Simulation summary

formula	case	functional	remark	ground-state Bader charge of Ir [e]	Bader charge of Ir with the core hole (hole charge included) [e]
bare Ir(111) surface	surface Ir atom (bonded to 9 Ir, and to Cl of the adsorbate; 0.1 Å above the adsorbate-free surface's top heavy atom; one of 3 alike) beside intact adsorbed SiHCl3, coverage 0.98 per nm²	r²SCAN on r²SCAN+rVV10 geometries	partly dissociated, with a bond stretched by over 18%; at best metastable, as a reacted form is lower	0.09	-0.07